Calculated properties

amorphous Al₂O₃ surface with an OH density of 7.2 nm⁻², reaction [C5H7O2]* + MoOF4 → F* + [C5H7O2]MoOF3* at a full inhibitor layer of acetylacetone (enol) (bound by Hacac + OH* → C5H7O2* + H2O; 3.6 per nm²), less one molecule per cell,, 1.11 nm² supercell by r2SCAN+rVV10 (remark: one patch of a glass that a learned potential made; the slab has a lower form) => Bader net atomic charge of the reacting Al at the saddle point 2.60 e, Bader net atomic charge of the reacting O at the saddle point -1.33 e, Bader net atomic charge of the reacting Mo at the saddle point 2.96 e, Bader net atomic charge of the reacting F at the saddle point -0.75 e